First-principles data

## Na2SbBr5 (C2)
DD-RSH-CAM with spin-orbit coupling results
computed band gap: 2.79 eV

## Pt3Bi2Sb (No. 63)
r²SCAN+rVV10 results
computed band gap: 0.00 eV

## LuCu2Zn2P3 (No. 166)
r2SCAN meta-GGA results
computed band gap: 0.00 eV

## GaAlN2 (No. 156)
r2SCAN meta-GGA results
computed band gap: 3.38 eV

## Zr2BeSiTe (No. 187)
r2SCAN meta-GGA results
computed band gap: 0.00 eV

## ScGeSbTe4 (Pnma)
HSE06 hybrid DFT results
computed band gap: 0.69 eV

## ZrWRe2N6 (Cmcm)
HSE06 hybrid DFT results
computed band gap: 0.48 eV

## CdGaAsS (No. 160)
HSE06 hybrid DFT results
computed band gap: 1.35 eV

## Mn5Fe2 (No. 65)
r2SCAN meta-GGA results
computed band gap: 0.00 eV

## SrRhIrP2 (P3221)
HSE06 hybrid DFT results
computed band gap: 0.62 eV

## Li2LuYFe2H12 (No. 216)
HSE06 hybrid DFT results
computed band gap: 3.99 eV

## AlTi2AsO8 (No. 21)
HSE06 hybrid DFT results
computed band gap: 4.03 eV

## Pd2I3Br (No. 81)
r2SCAN meta-GGA results
computed band gap: 0.81 eV

## Ti3TaFe2NiIrAs4 (No. 3)
HSE06 hybrid DFT results
computed band gap: 1.21 eV

## Hg4ZnAs2Cl4 (No. 82)
HSE06 hybrid DFT results
computed band gap: 2.79 eV

## Cs2Bi2V2WO12 (C2/c)
G0W0 with spin-orbit coupling results
computed band gap: 4.79 eV

## CsLiBe2I3BrCl2 (No. 1)
DD-RSH-CAM with spin-orbit coupling results
computed band gap: 6.63 eV

## BiScS3 (No. 11)
HSE06 hybrid DFT results
computed band gap: 2.00 eV

## GeSi3C4 (No. 31)
evGW0 results
computed band gap: 3.61 eV

## γ-silver iodide
DD-r²SCANH with spin-orbit coupling results
computed band gap: 2.93 eV
experiment: band gap 2.8 eV (zincblende)

## LaDyTi2O5S2 (No. 107)
HSE06 hybrid DFT results
remark: 4f levels left out
computed band gap: 1.87 eV

## Mg3CdPo4 (No. 215)
HSE06 hybrid DFT results
computed band gap: 1.42 eV

## K2Hf3O6(O2) (No. 12)
HSEsol results
computed band gap: 3.86 eV

## Ge3Si (P3m1)
r2SCAN meta-GGA results
computed band gap: 0.34 eV

## AlSiO2N (No. 9)
HSE06 hybrid DFT results
computed band gap: 5.97 eV

## AlSi4C4N (No. 31)
r2SCAN meta-GGA results
computed band gap: 1.74 eV

## NaMgScTeSe2 (No. 160)
HSE06 hybrid DFT results
computed band gap: 1.74 eV

## BiCl3 (R-3c)
HSE06 hybrid DFT results
computed band gap: 2.96 eV

## ZnSeO4 (I-4)
HSE06 hybrid DFT results
computed band gap: 5.31 eV

## silver gallium telluride (No. 122)
HSE06 hybrid DFT results
computed band gap: 1.18 eV
experiment: band gap 1.32 eV (chalcopyrite, 298 K, direct)

## LiHgTaS4 (No. 82)
DD-r²SCANH with spin-orbit coupling results
computed band gap: 2.37 eV

## Nb6ON (R-3)
r2SCAN meta-GGA results
computed band gap: 0.00 eV